{"formula": "Sr-Al compound SrAl4", "sg": "I4/mmm", "case": "(110) surface plane", "xc": "r2SCAN+rVV10", "specific surface energy [J m-2]": 1.04}
{"formula": "PbMo6S8 Chevrel phase(01-12) surface", "xc": "r2SCAN meta-GGA", "specific surface energy [J m-2]": 0.51}
{"formula": "Pt-Ir-Ga compound Pt2IrGa", "sg": "P4/nmm", "case": "(001) surface plane", "xc": "r2SCAN meta-GGA", "specific surface energy [J m-2]": 1.26}
{"formula": "ZrP2", "sg": "Pnma", "case": "(111) surface", "xc": "r2SCAN meta-GGA", "specific surface energy [J m-2]": 1.20}
{"formula": "LiGaGe", "sg": "F-43m", "case": "(111) surface", "xc": "r2SCAN+rVV10", "remark": "may be polar", "specific surface energy [J m-2]": 0.94}
{"formula": "BaCuP", "sg": "P63/mmc", "case": "(10-11) surface", "xc": "r2SCAN meta-GGA", "specific surface energy [J m-2]": 0.85}
{"formula": "La-Ni-Sn compound LaNiSn", "sg": "Pnma", "case": "(210) surface plane, NM calculation", "xc": "r2SCAN meta-GGA", "specific surface energy [J m-2]": 1.01}
{"formula": "BaRh2P2 (barium rhodium phosphide)", "sg": "I4/mmm", "case": "(001) surface plane, a different cut", "xc": "r2SCAN meta-GGA", "specific surface energy [J m-2]": 0.86}
{"formula": "AgCd", "sg": "Pm-3m", "case": "(221) surface", "xc": "r2SCAN meta-GGA", "specific surface energy [J m-2]": 0.93}
{"formula": "Ba-Au compound BaAu2", "sg": "P6/mmm", "case": "(20-21) surface plane", "xc": "r2SCAN+rVV10", "specific surface energy [J m-2]": 0.83}
{"formula": "Pd-Pt-Cu compound PdPtCu", "sg": "P2/m", "case": "(102) surface plane", "xc": "r2SCAN meta-GGA", "specific surface energy [J m-2]": 1.77}
{"formula": "ThCu2Sb2", "sg": "P-3m1", "case": "(0001) surface", "xc": "r2SCAN+rVV10", "specific surface energy [J m-2]": 0.43}
{"formula": "CsPt2As2 (cesium platinum arsenide)", "sg": "I4/mmm", "case": "(001) surface plane", "xc": "r2SCAN+rVV10", "remark": "perhaps lowered by a distortion", "specific surface energy [J m-2]": 0.45}
{"formula": "Ba-Sr-Pt compound BaSrPt4", "sg": "F-43m", "case": "(111) surface plane, a different cut", "xc": "DFT (PBE)", "specific surface energy [J m-2]": 0.94}
{"formula": "SrYAsS(10-11) surface", "sg": "R3m", "xc": "r2SCAN meta-GGA", "remark": "may be polar", "specific surface energy [J m-2]": 1.02}
{"formula": "Cs-La-Pt compound CsLaPt4", "sg": "P3m1", "case": "(0001) surface plane", "xc": "r2SCAN+rVV10", "specific surface energy [J m-2]": 0.06}
{"formula": "AcPt3S4 (actinium platinum sulfide)", "sg": "Pm-3n", "case": "(221) surface plane", "xc": "r2SCAN+rVV10", "specific surface energy [J m-2]": 1.03}
{"formula": "AcNiGe2", "sg": "Pmmn", "case": "(111) surface, no spin", "xc": "r2SCAN meta-GGA", "specific surface energy [J m-2]": 1.06}
{"formula": "PrAg2Ge2", "sg": "I4/mmm", "case": "(103) surface", "xc": "r2SCAN meta-GGA", "specific surface energy [J m-2]": 0.93}
{"formula": "BaTh2N3", "sg": "P-3m1", "case": "(01-12) surface", "xc": "r2SCAN meta-GGA", "specific surface energy [J m-2]": 0.81}
{"formula": "La-Ag compound LaAg2", "sg": "Imma", "case": "(010) surface plane", "xc": "r2SCAN+rVV10", "specific surface energy [J m-2]": 1.12}
{"formula": "KCu4Sb2 (potassium copper antimonide)", "sg": "R-3m", "case": "(0001) surface plane", "xc": "r2SCAN meta-GGA", "specific surface energy [J m-2]": 0.41}
{"formula": "TaO(AsO4)", "sg": "Pnma", "case": "(101) surface plane", "xc": "r2SCAN meta-GGA", "specific surface energy [J m-2]": 1.19}
{"formula": "Pd-Cu compound PdCu3", "sg": "Fm-3m", "case": "(111) surface plane", "xc": "DFT (PBE)", "remark": "perhaps lowered by a distortion", "specific surface energy [J m-2]": 1.44}